First-principles data

At the MGGAC level, NiAgB2Cl8 [P-3m1] (remark: doubtful: the average over energy may be far from the value at the Fermi level itself, and can even change the other way) shows a density of electronic states g(E) within roughly 0.4 eV on either side of the Fermi level of 0.232 states/eV per atom.
According to r2SCAN, Pb2HgSnTeSe3 [Pm] (at a pressure of 1.5 GPa) has a length of lattice vector a of 7.577 Å, a unit cell dimension b of 4.249 Å, a lattice parameter c of 7.547 Å, a density of 8.081 g/cc, a mean nearest-neighbour (NN) spacing of 2.903 Å and a shortest bond length from Te to its first coordination sphere of 2.959 Å.
According to PBEsol, Li3RhO4 [I4/mmm] has a magnetic moment per atom of 0.25 μ_B/atom.
When unstrained Co (P63/mmc) is measured, the saturation moment per atom is 1.72 μB (extrapolated to 0 K). At the TM level, alpha-Co [P63/mmc] (-0.8% strain applied along the [1-100] axis) shows a magnetic moment per atom of 1.61 μ_B/atom.
According to r2SCAN, Be3ZnSTe3 [R3m] has an incompressibility of 63 GPa.
According to r2SCAN+D3(BJ), SOI2 [P21/m] has an E_f of -0.49 eV/atom.
At the PBEsol level, MgCu3 [Pmmn] shows a calculated bandgap of 0.00 eV.
According to PBEsol, In5GaN5As [P3m1] has a density of electronic states g(E) within roughly 0.4 eV on either side of the Fermi level of 0.122 states/eV per atom.
According to PBEsol+DMFT, Fe3Co [Immm] has a largest long-lived d-shell local moment in the paramagnetic state of 2.123 μB and a max. instantaneous d moment of 2.523 μB.
At the r2SCAN+D3(BJ) level, C6H6N2O2Te [P-1] shows a conduction-band effective mass of 2.17 mₑ.
At the r2SCAN level, Ru2Co3PtAl6 [P4/mmm] shows a magnetic moment per atom of 0.06 μ_B/atom.
According to EV93, GaAl2P3 [Cc] (+2% uniaxial strain along [100], other dimensions held) has a conduction-band effective mass of 0.41 mₑ.
According to rev-vdW-DF2, ScOBr [Pmmn] has a conduction-band effective mass of 1.58 mₑ.
At the TM level, Ca3AsClBr2 [P4/mmm] shows a calculated bandgap of 1.72 eV.
According to PBEsol, Sc4In3S [Cmmm] has a volume of 22.3 Å³ per atom.
According to r2SCAN+D3(BJ), Ga3AlSe3S [P3m1] (at a pressure of 4.5 GPa) has a ΔV/V0 of -9.526 %.
According to BEEF-vdW, Heusler FeCo2In [Fm-3m] has a magnetic moment per atom of 1.29 μ_B/atom.
According to r2SCAN+SOC, CaRhInSn [Cmc21] (at a pressure of 2 GPa) has a volume of 21.6 Å³ per atom.
According to HSE06, CaPbSn2Te4 [Imma] (Imma-ordered, unlike-pair fraction 62%) has a volume of 33.1 Å³ per atom.
At the PET-OMat-S (machine-learned potential) level, Zr2Ta3Cr [R-3m] shows an E_f of 0.02 eV/atom.
According to PBEsol, VCuZn2 [P4/mmm] (remark: not the ground state) has an incompressibility of 130 GPa.
According to HSE06, Ba2SrGaO [P4/mmm] has a calculated bandgap of 0.00 eV.
According to HSE06, UAuSb2 [P4/nmm] (+3% (001) biaxial strain) has a calculated bandgap of 0.00 eV.
According to r2SCAN, ZrAl3-type Pd3In (-1% (110) biaxial strain) has a length of lattice vector a of 4.093 Å, a lattice parameter c of 15.21 Å, a density of 11.32 g/cc, a mean nearest-neighbour (NN) spacing of 2.789 Å, a shortest bond length from In to its first coordination sphere of 2.792 Å and a d_max from In to its first coordination shell of 2.926 Å.
At the r2SCAN level, Ni3AgIn2Bi [Cm] shows an avg. NN distance at the In site (5 neighbors) of 2.684 Å.
At the DD-PBE0 level, C2H4O2SSe [Pc] (-2% strain applied along the [010] axis) shows a calculated Eg^dir of 6.263 eV.
At the r2SCAN+rVV10 level, HfZrMoSe6 [P312] shows a density of electronic states g(E) within roughly 0.2 eV on either side of the Fermi level of 0.397 states/eV per atom, a spin polarization near the Fermi level of 91.53 % and a largest local spin magnetic moment μ_spin of 1.783 μB.
At the PBEsol level, ZnAc2O4 [I4/mmm] (-1% (001) biaxial strain) shows a volume of 14.4 Å³ per atom.
At the r2SCAN+rVV10 level, ordered VSe1.5Te0.5 [R3m] shows an elastic stiffness coefficient c13 of 16.01 GPa, an elastic stiffness coefficient c33 of 41.25 GPa, an elastic stiffness coefficient c44 of 13.25 GPa, a largest local spin magnetic moment μ_spin of 1.205 μB and a polycrystalline Poisson's ratio ν (Hill average) of 0.254.
According to PBEsol, UPdBi2 [P4/nmm] has a density of electronic states g(E) within roughly 0.4 eV on either side of the Fermi level of 1.907 states/eV per atom and a largest local spin magnetic moment μ_spin of 2.059 μB.
At the SevenNet-0 (machine-learned potential) level, Cu2HgTiS2Se2 [Fmm2] shows an incompressibility of 55 GPa.
According to r2SCAN, Ti2VSi3 [Amm2] has a density of electronic states g(E) within roughly 0.2 eV on either side of the Fermi level of 0.553 states/eV per atom.